## single In adatom at a type-A step edge (square microfacet) of Re(0001)
transition-state theory on RPBE with r2SCAN+rVV10's prefactor results
remark: the same calculation in r2SCAN+rVV10 missed its lab check on barriers; only a scale, as the barrier is under 3 kT
rate per path of hopping on the terrace (25 °C): 1.7e+11 s⁻¹
rate per path of hopping on the terrace (100 °C): 2.5e+11 s⁻¹
rate per path of hopping on the terrace (250 °C): 3.8e+11 s⁻¹
rate per path of hopping on the terrace (400 °C): 4.8e+11 s⁻¹

## amorphous 4:1:1 indium-gallium-zinc oxide, O atom (bonded to 1 In, 1 Ga and 1 Zn; 3.51 Å from the defect) at an O vacancy (charge +2; the missing O was bonded to 2 In and 1 Ga; nearest metals In at 2.5 Å, Ga at 2.6 Å, In at 2.6 Å, In at 3.2 Å and In at 3.5 Å)
HSE06 on r2SCAN geometries results
remark: such values missed their lab check; a learned potential made the glass
quadrupole coupling C_Q of ¹⁷O: 5.08 MHz

## an N vacancy with added 2 H near the interface of Si3N4 on Si(001), 2.1 Å into the amorphous Si3N4 from interface 1
r2SCAN meta-GGA results
remark: one site in one model; a metastable level in HSE06; the same calculation in HSE06 missed its lab check
transition level above valence band of Si (+1/0): 0.19 eV

## β-Si3N4(0001) with 6.0 NH2 and 6.0 NH per nm², etch step (*N)2(*NH)Si(CF3) + HF(g) → (*N)2(*NH)SiF + CHF3(g) (HF replacing CF3), 1.50 nm² cell
HSE06-D3(BJ)//r2SCAN+rVV10 results
theoretical gap of the thin slab with its surface states (before the step): 4.50 eV
highest occupied level of the slab (before the step, relative to vacuum): -5.23 eV
lowest unoccupied level of the slab (before the step, relative to vacuum): -0.74 eV
theoretical gap of the thin slab with its surface states (at the transition state): 3.54 eV
theoretical gap of the thin slab with its surface states (after the step, with any gaseous product gone): 4.30 eV
highest occupied level of the slab (after the step, with any gaseous product gone, relative to vacuum): -5.05 eV

## the aqueous cleavage of the Si-N bond of Si(CH3)(NH2)2-NHSiH3 (a cluster model of SiCN) by HF with HCl, 3 further explicit waters, etchant at 1 mol/L, its parts already together, associative path
ωB97M-V/SMD//B3LYP-D4 results
remark: this method missed its lab check; probably overstates the barrier, as another protonated group would leave first; ωB97M-V's Si-N barriers are far below those from measured etch rates
gas-phase electronic part of the Gibbs energy barrier at 25 °C: 81.2 kJ/mol
continuum solvation part of the Gibbs energy barrier at 25 °C: -29.6 kJ/mol
zero-point part of the Gibbs energy barrier at 25 °C: -0.5 kJ/mol
thermal enthalpy part of the Gibbs energy barrier at 25 °C: -6.1 kJ/mol
entropic (-TΔS) part of the Gibbs energy barrier at 25 °C: 12.9 kJ/mol

## HCO adsorbed on Mo(110) precovered with 2.9 (CH3)3CN per nm², 1.75 nm² cell
RPBE//rev-vdW-DF2 results
remark: the same calculation in rev-vdW-DF2 missed its lab check on clean surfaces; the clean surface's cell may differ in width
change in adsorption energy from the clean surface (positive if weaker): 0.54 eV

## diamond cubic Si (Fd-3m, no. 227), pair made of a substitutional indium atom and a cobalt interstitial, charge 0, spin 1, about C3v symmetry, nucleus: In with 4 Si at 2.47 to 2.59 Å and 1 Co at 2.57 Å, part of the defect, 2.57 Å from the atom with the most spin
HSE06 hybrid DFT results
remark: the isotropic part lacks core polarization
isotropic ¹¹⁵In hyperfine coupling a: -1.40 MHz
axial ¹¹⁵In hyperfine coupling b (A∥ = a + 2b): -8.18 MHz

## homogeneous gas-phase silylation step NbI5 + SiH2Cl2 → Nb(SiHCl2)I4 + HI
ωB97X-D3(BJ) results
remark: an atom bridges the metal and another atom in the product
reaction entropy at 298 K and 1 bar: -16.3 J/(mol K)
zero-point contribution to the reaction enthalpy: -6.4 kJ/mol

## Mo2C (Pbcn, no. 60), cleavage fracture on (100) planes, isotypic with ζ-Fe2N, a < c < b, cut through a layer rather than between layers, C topmost on both sides
r2SCAN meta-GGA results
longitudinal elastic stiffness along the plane's normal: 484 GPa

## Sr-substituted polar orthorhombic HfO2 with Sr on 3.12% of cation sites and 1.56% of the O sites vacant to compensate it, ε = +2% (biaxial), (001) film, Hf31SrO63 SQS supercell, uniform P reversal, spacer and polar layers trading places
GGA-PBEsol results
remark: the same calculation in r2SCAN+rVV10 missed its lab check; real films switch at far lower fields
intrinsic coercive field from the path's steepest slope (forward): 21.1 MV/cm
intrinsic coercive field from the path's steepest slope (backward): 15.7 MV/cm

## reaction RuCp2* → Ru(cyclo[CCHCHCHCH])(Cp)* + H* on Ru(10-15) precovered with 8.9 NH per nm², cell cross-section 1.69 nm^2
r2SCAN+rVV10//rev-vdW-DF2 results
remark: the same calculation in rev-vdW-DF2 missed its lab check on clean surfaces' barriers
activation barrier from the adsorbed reactant: 0.66 eV

## amorphous Ga-Zn-O with Ga:Zn = 1:5, O atom (bonded to 1 Ga and 2 Zn; 2.98 Å from the defect) at an O vacancy (charge 0; the missing O was bonded to 1 Ga and 3 Zn; nearest metals Zn at 1.4 Å, Zn at 1.8 Å, Zn at 1.9 Å, Ga at 3.0 Å and Zn at 3.4 Å)
r2SCAN meta-GGA results
remark: such values missed their lab check; a learned potential made the glass; includes a lasting rearrangement of the glass
quadrupole coupling C_Q of ¹⁷O: -4.63 MHz
field-gradient asymmetry η: 0.45